Calculated properties

1. scandium indium nitride (ScInN2) (R-3m), (11-20) surface, 6.6 Å thick layer: DFT-PBE E_surf 1.84 J/m²